Crystal	Space group	System	Functional	Remark	Result
MgFe2	P6_3/mmc, No. 194	(10-10)-oriented surface, d_slab = 12.4 Å	HSE12	-	density of states within about 0.2 eV of the Fermi level 0.286 states/eV per atom; spin polarisation near the Fermi level 3.41 %; largest spin moment on one atom 3.206 μB
YMn2Ge2	I4/mmm, No. 139	(100)-oriented surface, d_slab = 3.9 Å	DFT (PBEsol)	-	density of states within about 0.2 eV of the Fermi level 0.735 states/eV per atom; spin polarisation near the Fermi level -36.55 %; largest spin moment on one atom 2.828 μB
cubic CaAuBi	-	(110)-oriented surface, d_slab = 14.5 Å	DFT (PBEsol)	-	density of states within about 0.2 eV of the Fermi level 0.199 states/eV per atom
Hf3Cu	P4/mmm	(110) surface, 4.4 Å film	r2SCAN+rVV10	-	density of states within about 0.2 eV of the Fermi level 0.852 states/eV per atom
NbNi8	I4/mmm, No. 139	(100)-oriented surface, d_slab = 3.7 Å	optB86b-vdW+SOC	-	density of states within about 0.2 eV of the Fermi level 1.620 states/eV per atom; largest spin moment on one atom 0.621 μB; largest orbital moment on one atom, in size 0.052 μB
ZrCl	P-3m1, No. 164	2D form, thickness of 2 layers	HSE06+D3(BJ)	-	density of states within about 0.2 eV of the Fermi level 0.486 states/eV per atom
Ta2Pd	P4/nmm, No. 129	(100)-oriented surface, d_slab = 8.2 Å	MS1	-	density of states within about 0.2 eV of the Fermi level 0.925 states/eV per atom
EuCuGa3	I4mm, No. 107	(100)-oriented surface, d_slab = 4.2 Å	DFT (PBEsol)	not the ground state; doubtful	density of states within about 0.2 eV of the Fermi level 1.315 states/eV per atom
ZrNiCuSi2	I-4m2, No. 119	(100)-oriented surface, d_slab = 5.6 Å	HISS+SOC	-	density of states within about 0.2 eV of the Fermi level 0.642 states/eV per atom
Pt5NiGeSi2	I-4m2, No. 119	(100)-oriented surface, d_slab = 3.9 Å	vdW-DF2	-	density of states within about 0.2 eV of the Fermi level 0.446 states/eV per atom
Ti2RuAu	P4/mmm	-	r2SCAN meta-GGA	-	density of states within about 0.2 eV of the Fermi level 0.919 states/eV per atom; mean Fermi velocity 3.361 10⁵ m/s
YPt2Sn	P6_3/mmc, No. 194	-	DFT (PBEsol)	-	density of states within about 0.2 eV of the Fermi level 0.443 states/eV per atom